First-principles data

B2 ScRu by vdW-DF2 -> electronic DOS in a window of about ±0.4 eV centered on the Fermi energy 0.827 states/eV per atom
Mn3CoNi2 [P4/mmm] by r2SCAN -> electronic DOS in a window of about ±0.4 eV centered on the Fermi energy 0.313 states/eV per atom, DOS spin polarization near E_F 39.76 %, maximum zone-centre phonon frequency ω_max of the modelled cell 301.9 1/cm, largest local spin magnetic moment μ_spin 3.751 Bohr magnetons
Ga7AlN5As3 [P3m1, trigonal], under biaxial strain of -4.5% in the (0001) plane, other dimensions fixed by r2SCAN -> electronic DOS in a window of about ±0.4 eV centered on the Fermi energy 0.072 states/eV per atom, ΔE vs. the undeformed cell 61.91 meV/atom, half-trace of the in-plane stress tensor (compression negative) -16.21 GPa
IrGe2 [Pnnm] by vdW-DF-cx -> electronic DOS in a window of about ±0.4 eV centered on the Fermi energy 0.414 states/eV per atom
MgWRh2 [Cmmm, orthorhombic] by SOGGA -> electronic DOS in a window of about ±0.4 eV centered on the Fermi energy 0.587 states/eV per atom
Sc4RuIr3 [Im-3m] by LDA (VWN) -> electronic DOS in a window of about ±0.4 eV centered on the Fermi energy 0.328 states/eV per atom
TiTaS [P4/nmm] by HSE06+D3(BJ) -> electronic DOS in a window of about ±0.4 eV centered on the Fermi energy 0.346 states/eV per atom, maximum zone-centre phonon frequency ω_max of the modelled cell 397.5 1/cm
palladium monosilicide (PdSi) [P4/nmm, tetragonal] by LDA -> electronic DOS in a window of about ±0.4 eV centered on the Fermi energy 0.253 states/eV per atom